DFT results

Compound & Space group & Case & Functional & Result \\
\hline
ScBa2TaO6 & P4/mmm & P4/mmm order with 67% unlike pairs & PBE & energy relative to the Pmm2 ordering -33.87 meV per atom \\
Fe2Co3Au3 & Pmmm & at 8 GPa & PW91 & magnetization M 1.37 μB per atom \\
ZrTiInN & #187 & (0001) plane strained biaxially by -0.75% & PW91 & DOS near E$_{F}$ (about ±0.2 eV) 0.492 states/eV per atom \\
CoPt$_{2}$NiAl$_{4}$ & #38 & - & PBEsol & DOS near E$_{F}$ (about ±0.2 eV) 0.450 states/eV per atom; polycrystalline shear modulus in the Voigt-Reuss-Hill approximation 35.97 GPa; Hill-averaged Young's modulus 101.2 GPa \\